gas-phase dissociative ionization e⁻ + Me-amd → CH3NCNCH3⁺ + CH3 + 2 e⁻, parent molecule: the neutral radical of the N,N'-dimethylacetamidinato ligand | PBE0-D3(BJ)//ωB97X-D3(BJ) (remark: not checked against measurements) | thermochemical threshold Eth(0 K) 9.74 eV
the gas-phase dissociative electron attachment e⁻ + MoOS → MoS⁻ + O | ωB97M-V//ωB97X-D3(BJ) (remark: not checked against measurements) | thermochemical threshold Eth(0 K) 4.61 eV
gas-phase dissociative electron attachment e⁻ + Y(tBu)Cl2 → YCl2 + tBu⁻ | B2GP-PLYP-D3(BJ)//ωB97X-D3(BJ) (remark: not checked against measurements) | thermochemical threshold Eth(0 K) 2.62 eV
the gas-phase ion-pair formation e⁻ + WClBr4 → WClBr3⁺ + Br⁻ + e⁻ | ωB97M-V//ωB97X-D3(BJ) (remark: not checked against measurements) | thermochemical threshold Eth(0 K) 6.66 eV